* Bi2AlGa (P-4m2, no. 115): WC (remark: doubtful) modulus of rigidity (Hill average) 19.00 GPa, VRH-averaged elastic modulus E 49.76 GPa, elastic constant C11 74.80 GPa, elastic constant C12 21.05 GPa, elastic constant C13 34.66 GPa, elastic constant C33 60.75 GPa
* MoP (P-6m2): SevenNet-0 (machine-learned potential) modulus of rigidity (Hill average) 69.63 GPa, VRH-averaged elastic modulus E 190.0 GPa, elastic constant C11 268.4 GPa, elastic constant C12 174.1 GPa, elastic constant C13 222.1 GPa, elastic constant C33 441.0 GPa
* Cu2GaInO4 (P-3m1): SevenNet-0 (machine-learned potential) modulus of rigidity (Hill average) 31.35 GPa, VRH-averaged elastic modulus E 87.43 GPa, elastic constant C11 165.8 GPa, elastic constant C12 93.89 GPa, elastic constant C13 107.7 GPa, elastic constant C33 380.6 GPa
* TaW2Mo2C5 (P-6m2), P-6m2 order with 13% unlike pairs: PET-MAD-S 1.6 (machine-learned potential) modulus of rigidity (Hill average) 199.6 GPa, VRH-averaged elastic modulus E 487.8 GPa, maximum phonon frequency at Γ (simulation cell) 787.4 cm⁻¹, relative energy taking the P3m1 atomic ordering with 20% unlike-species pairs as zero -0.800 meV per atom
* CuAu-ordered AlGaAs2: PBE modulus of rigidity (Hill average) 40.21 GPa, VRH-averaged elastic modulus E 99.79 GPa
* CsCl-type RuSi (Pm-3m, no. 221): r2SCAN modulus of rigidity (Hill average) 117.7 GPa, VRH-averaged elastic modulus E 310.1 GPa, elastic constant C11 549.6 GPa, elastic constant C12 149.2 GPa, elastic constant C44 81.26 GPa, Poisson's ratio νH in the Hill approximation 0.317
* Ti2SnCaO6 (Pmm2, no. 25): MACE-MPA-0 (machine-learned potential) modulus of rigidity (Hill average) 44.46 GPa, VRH-averaged elastic modulus E 111.1 GPa
* γ-AlTi (P4/mmm, no. 123): PET-OMat-S (machine-learned potential) modulus of rigidity (Hill average) 62.19 GPa, VRH-averaged elastic modulus E 157.0 GPa, elastic constant C11 181.2 GPa, elastic constant C12 62.26 GPa, elastic constant C13 90.26 GPa, elastic constant C33 144.7 GPa [experimental value: AlTi (γ, P4/mmm): shear modulus = 70.1 GPa, Young's modulus = 175 GPa]
* GeC7 (P-43m, no. 215): GFN1-xTB (tight binding) modulus of rigidity (Hill average) 280.7 GPa, VRH-averaged elastic modulus E 676.9 GPa, elastic constant C11 694.5 GPa, elastic constant C12 228.0 GPa, elastic constant C44 317.7 GPa, Poisson's ratio νH in the Hill approximation 0.206
* In4GaAlSb6 (P3m1): r2SCAN (remark: doubtful) modulus of rigidity (Hill average) 16.53 GPa, VRH-averaged elastic modulus E 44.30 GPa, elastic constant C11 65.87 GPa, elastic constant C12 47.93 GPa, elastic constant C13 22.55 GPa, elastic constant C33 97.02 GPa
* PdPtTe2Se2 (P3m1, no. 156): PET-MAD-S 1.6 (machine-learned potential) modulus of rigidity (Hill average) 23.76 GPa, VRH-averaged elastic modulus E 59.74 GPa, elastic constant C11 121.5 GPa, elastic constant C12 41.63 GPa, elastic constant C13 21.92 GPa, elastic constant C33 34.27 GPa
* In2AlP2As (P3m1): PET-MAD-S 1.6 (machine-learned potential) modulus of rigidity (Hill average) 32.77 GPa, VRH-averaged elastic modulus E 84.32 GPa, elastic constant C11 114.4 GPa, elastic constant C12 44.99 GPa, elastic constant C13 35.89 GPa, elastic constant C33 130.8 GPa